First-principles data

When a (0 0 1)-oriented surface of CoNi4 (No. 87) (3.5-Å-thick slab) is calculated with HSE06 hybrid DFT, the calculated energy band gap is 0.00 eV.
When Hf2Se3Te (Pm) is calculated with HSE06+D3, the calculated energy band gap is 0.44 eV.
When Pt4ZnAl3 (No. 139) is calculated with sX-LDA, the calculated energy band gap is 0.00 eV.
When a (1 0 0)-oriented surface of FrNa2AsS4 (No. 121) (7.2-Å-thick slab) is calculated with HSE06 hybrid DFT, the calculated energy band gap is 3.41 eV.
When MnPdP (No. 129) is calculated with PBEsol+DMFT, the calculated energy band gap is 0.00 eV.
When FeCoPt2O6 (No. 65) is calculated with DFT (PBEsol), the calculated energy band gap is 0.00 eV.
When a (10-10)-oriented surface of MnHfSb2 (No. 164) (3.4-Å-thick slab) is calculated with HSE12, the calculated energy band gap is 0.00 eV.
We ran HSE06 hybrid DFT on a (11-20)-oriented surface of Hf2WTiC4 (No. 160) (4.7-Å-thick slab) and found that its calculated energy band gap is 0.00 eV.
We ran HSE06 hybrid DFT on a (11-20)-oriented surface of ordered AlP0.25As0.75 (No. 156) (6.0-Å-thick slab) and found that its calculated energy band gap is 1.75 eV.
We ran DFT-LDA on a film with its surfaces parallel to the (110) planes of PdNi2Zn3 (~8 Å thick, outermost Ni replaced by Cu) and found that its calculated energy band gap is 0.00 eV.
We ran HISS on a nanosheet of SbSe2 (No. 164) (5-layer stack) and found that its calculated energy band gap is 0.00 eV.
When La2AsSe (No. 123) is calculated with HISS, the calculated energy band gap is 0.00 eV.
When a (11-20)-oriented surface of NiCu3Al3 (No. 160) (6.7-Å-thick slab) is calculated with optPBE-vdW, the calculated energy band gap is 0.00 eV.
When a (11-20)-oriented surface of TlCdAsBr6 (No. 149) (10.4-Å-thick slab) is calculated with HSE06 hybrid DFT, the calculated energy band gap is 3.97 eV.
We ran PBEsol+DMFT on a (0 1 0)-oriented surface of Na2Cu2CrTe4 (No. 12) (4.0-Å-thick slab) and found that its calculated energy band gap is 0.00 eV.
We ran HSE06 hybrid DFT on a (11-20)-oriented surface of SrPdNiZn (No. 160) (6.4-Å-thick slab) and found that its calculated energy band gap is 0.00 eV.
We ran TPSS on W3Se2 (No. 139) and found that its calculated energy band gap is 0.00 eV.
We ran MS0 on a (11-20)-oriented surface of Mg2Zn3STe4 (No. 160) (8.6-Å-thick slab) and found that its calculated energy band gap is 2.43 eV.
When Sc2Zn3Al (No. 194) is calculated with HSE06 hybrid DFT, the calculated energy band gap is 0.00 eV.
When a (11-20)-oriented surface of Zr4Sb2AsP (No. 164) (9.6-Å-thick slab) is calculated with HSE06 hybrid DFT, the calculated energy band gap is 0.00 eV.
When a (1 1 0)-oriented surface of TiIrCoSi (No. 216) (4.2-Å-thick slab) is calculated with DFT (PBEsol) (remark: not the ground state), the calculated energy band gap is 0.00 eV.
When a (10-10)-oriented surface of RhAl6Ge2 (No. 189) (11.6-Å-thick slab) is calculated with HSE06 hybrid DFT, the calculated energy band gap is 0.00 eV.
When a (1 0 1)-oriented surface of MnRh5In4 (No. 123) (9.3-Å-thick slab) is calculated with HSE06 hybrid DFT, the calculated energy band gap is 0.00 eV.
We ran HSE06 hybrid DFT on a (1 0 0)-oriented surface of Pt3Cu4 (No. 12) (10.4-Å-thick slab) and found that its calculated energy band gap is 0.00 eV.
We ran DFT (PBEsol) on the (11-20) surface of VW3CN3 (P3m1) (4.3 Å film) and found that its calculated energy band gap is 0.00 eV.
When Rh4Ni (No. 166) is calculated with r2SCAN meta-GGA, the calculated energy band gap is 0.00 eV.
We ran DD-RSH-CAM on Hf2TeSH2Br2 (No. 6) and found that its calculated energy band gap is 2.40 eV.
When the (010) surface of NaPSe3 (C2/m) (15.3 Å film) is calculated with HSE06 hybrid DFT, the calculated energy band gap is 2.10 eV.
We ran HISS on a (1 1 0)-oriented surface of Rb3BAs2 (No. 15) (19.5-Å-thick slab) and found that its calculated energy band gap is 1.88 eV.
When KHI2 (No. 140) is calculated with HSE06 hybrid DFT, the calculated energy band gap is 4.69 eV.
We ran HSE06 hybrid DFT on GeBiTe3 (No. 11) and found that its calculated energy band gap is 0.00 eV.
When a (1 0 0)-oriented surface of Au4InSi (No. 2) (13.4-Å-thick slab) is calculated with HSE06 hybrid DFT, the calculated energy band gap is 0.00 eV.